Simulation summary

SrAlTaO5 in C2/c, at 600 K
functional: DFT (r2SCAN)
upper cut-off frequency enclosing 50% of the integrated spectral thermal conductivity κ(ω): 75 cm^-1
upper cut-off frequency enclosing 90% of the integrated spectral thermal conductivity κ(ω): 432 cm^-1

calcite-type InBO3, at 600 K
functional: DFT (r2SCAN)
upper cut-off frequency enclosing 50% of the integrated spectral thermal conductivity κ(ω): 91 cm^-1
upper cut-off frequency enclosing 90% of the integrated spectral thermal conductivity κ(ω): 194 cm^-1